[PET-MAD-S 1.6 (machine-learned potential)] B1 ZnO, under uniaxial strain of -1.5% in the [111] direction: strain energy = 1.648 meV/atom, uniaxial stress (tension positive) = -3.608 GPa
[PET-MAD-S 1.6 (machine-learned potential)] Ag3Al5 (space group Cm, #8), (001) in-plane biaxial strain of +2%, no out-of-plane cell relaxation: strain energy = 7.887 meV/atom, average in-plane stress (tensile positive) = 3.687 GPa